DFT results

When Ag2 In3(1 0 0) surface (space group #127) (7.5 Å slab) is calculated with PBEsol, the theoretical Eg is 0.0 eV.
We ran SevenNet-0 (machine-learned potential) on a substitutional Bi impurity at the Te site (site 4 of 4) in Pb4 S1 Sn1 Te4 (space group #8) (1 out of 12) (remark: doubtful: it includes the strain energy of another functional's geometry) and found that its ΔE_sub is 1.0 eV.
When neutral antisite vanadium on the W sublattice (site 2 of 2) in S2 Se2 V1 W1 (space group #6) (supercell size: 24 atoms, reference: pure elements) is calculated with PBEsol (remark: doubtful: it includes the strain energy of another functional's geometry), the formation energy is -0.2 eV.
When a neutral N vacancy (site 4 of 5) in Hf3Zr3CN5 (space group Pmm2) (24-atom cell, from the pure elements) is calculated with optB88-vdW (remark: doubtful: it includes the strain energy of another functional's geometry), the formation energy is 4.0 eV.